DFT results

Compound & Symmetry & System & Functional & Remark & Result & experiment \\
\hline
Cd2Zn4S3Te3 & No. 8 & - & MACE-MPA-0 (machine-learned potential) & without LO-TO splitting & top optical phonon 268 cm-1 & - \\
Co3Cu3Sn2 & No. 25 & uniaxial strain ∥ [010]: -2.25% & GGA-PBEsol & - & longest distance from Co to its first shell of neighbours 2.804 Å; mean transverse strain 0.865 % & - \\
α-zirconium & No. 194 & uniaxial strain ∥ [11-20]: +2% & GGA-PBE & - & lowest optical phonon at the zone centre (negative if imaginary) 75.89 cm⁻¹ & - \\
Pb2ZrTiO6 & P4/mmm & - & DFT-LDA & - & hole mass (harmonic mean over directions) 0.411 m_e & - \\
RuPtPd2Si4 & Pm & - & GGA-PBE & - & density 8.754 g/cm³; mean distance to the nearest neighbour 2.441 Å; lattice constant a 5.651 Å; lattice constant b 3.317 Å; lattice constant c 6.287 Å; β of the conventional cell 90.31 ° & - \\
DyNd4Ni6Pb11 & No. 65 & - & GGA-PBE & - & energy of formation -0.23 eV/atom & - \\
rock-salt MnS & Fm-3m & on the lattice of CdS & DFT-LDA & - & density of states within about 0.2 eV of the Fermi level 0.239 states/eV per atom; mean Fermi velocity 3.306 10⁵ m/s; spin polarisation near the Fermi level 25.78 %; largest spin moment on one atom 4.812 μB & unstrained MnS (α, Fm-3m): ordered moment = 5 μB (for Mn, 4.2 K) \\
BaSrHf2O6 & No. 123 & - & PBEsol0 & - & calculated smallest direct gap 5.855 eV & - \\
marcasite iron ditelluride & - & - & AM05 & - & density of states within about 0.2 eV of the Fermi level 0.115 states/eV per atom & - \\
Ta3Mn3Sb2 & No. 25 & +2.4% biaxial strain parallel to (010) & GGA-PBE & - & net moment 0.73 μB/atom & - \\
Sr2NiTeO6 & P4/mbm & - & GGA-PBE & - & net moment 0.05 μB/atom & - \\
Cr3RuAs4 & No. 10 & - & r²SCAN & doubtful: it includes the strain energy of another functional's geometry & energy of formation -0.31 eV/atom & - \\
anatase-type zirconium(IV) oxide & No. 141 & uniaxial ε_[001] = -2.25%, ε⊥ = 0 & GGA-PBEsol & - & calculated band gap 3.84 eV & unstrained ZrO2 (phase not stated): band gap = 5.8 eV (indirect) \\
Na3GaO3 & C2/m & - & GGA-PBEsol & - & mean distance from the Na site to its first shell of neighbours 2.504 Å & - \\
Ru3Ni & No. 47 & P = 7.5 GPa & GGA-PBEsol & - & lattice constant a 2.622 Å; lattice constant b 3.677 Å; lattice constant c 5.145 Å; density 12.12 g/cm³; mean distance to the nearest neighbour 2.532 Å; shortest distance from Ru to its first shell of neighbours 2.491 Å & - \\
SnBr2 (tin dibromide) & No. 164 & in the unit cell of NiBr2 & rev-vdW-DF2 & - & calculated band gap 0.00 eV & unstrained SnBr2 (Pnma): band gap = 3.4 eV \\